DFT results

According to r²SCAN, F diffusion along the Σ5(310)[001] STGB in fcc Rh (remark: this method missed its lab check) has a segregation energy from its most stable site in bulk Rh (negative if bound) of -1.50 eV.

According to r²SCAN, Pt diffusion along the coincidence interface of Rh(111) with Al-terminated α-Al2O3(0001) (matched at 3:1 surface cells, rotated by 30°, Al2O3 strained by -2.2% and -2.2%) (remark: this method missed its lab check; an idealized interface; the cell's two interfaces act on each other across the thin layer) has a segregation energy from its most stable site in bulk Rh (negative if bound) of 0.02 eV.